Formula & Symmetry & Theory & Result \\
\hline
PtSiY & Pnma & r2SCAN, from the optical spectrum & ħω_p (Drude) 4.15 eV \\
CrSe (chromium(II) selenide) & Cccm & r2SCAN+rVV10 & magnetic moment per atom 2.00 μ_B/atom \\
AuBiK$_{2}$ & Cmcm & DFT-r2SCAN & r2SCAN electronic dielectric constant 8.10 \\
CaCd$_{2}$Sb$_{2}$ & P-3m1 & r2SCAN+rVV10 & DOS effective mass of electrons m$_{de}$ 0.37 m₀; m*$_{e}$ along the lightest axis 0.11 m₀; electron effective mass in the heaviest direction 1.10 m₀; vertical energy gap from the conduction band edge to the next band up 1.21 eV; DOS effective mass m$_{d}$* for holes 0.56 m₀; lowest hole effective mass in any crystal direction 0.25 m₀ \\